DFT results

Crystal, Space group, Theory, Remark, Highest-to-lowest directional ratio of lattice thermal conductivity κl at 300 K obtained by solving the BTE with r2SCAN force constants, Minimum over directions of the r2SCAN lattice thermal conductivity (LTC) at 300 K [W m⁻¹ K⁻¹], Average lattice thermal conductivity at 300 K from the Boltzmann transport equation with r2SCAN [W m⁻¹ K⁻¹]
Mn5O8, C2/m, Boltzmann equation in r²SCAN, without scattering by spins, 1.77, 8.40, 12.41